DFT results

Q: What does PBEsol give for antiperovskite Ca3SnO [Pm-3m] (-3% uniaxial strain along [111])?
A: The strain energy per atom is 8.076 meV per atom and the uniaxial tensile stress (negative in compression) is -3.932 GPa.

Task: estimate the WC result for YGe3 [Cmcm] (+2% uniaxial strain along [010]).
Answer: DOS within ~0.2 eV of E<sub>F</sub> 0.305 states/eV per atom